Simulation summary

Crystal	Case	Functional	off-centre shift of bismuth relative to the lattice site [Å]
wurtzite AlN	bismuth dopant on an aluminum site, in the q = +2 charge state	r²SCAN	0.02
zinc-blende Ge0.5Si0.5	Bi on the Si site (Bi_Si), ordered approximant, net defect charge +1 e	r²SCAN	0.01